NaSrFeH$_{6}$ in F-43m by r2SCAN shifted to the HSE06 gap -> static index of refraction (electronic only) 1.79, optical dielectric constant 3.21, n(589 nm) 1.82, Abbe number V$_{d}$ 34, threshold energy for direct absorption of 1 per micrometer 4.29 eV, calculated excess of the optical onset over the energy gap 0.91 eV